First-principles data

Au1 O4 Re1 [I4_1/a] by r²SCAN (remark: doubtful: it relaxed to a cell whose proportions differ from the given one's by over 8%) -> minimum optical phonon frequency ω_min at the Γ point (imaginary modes negative) 32.45 cm-1
perite (PbBiO2Cl), -3% biaxial (100) strain at constant perpendicular cell length by GGA-PBEsol -> average nearest-neighbor distance 2.437 Å, minimum first-shell coordination distance d_min of Cl 3.152 Å, distance from Cl to its farthest first-shell neighbor 3.553 Å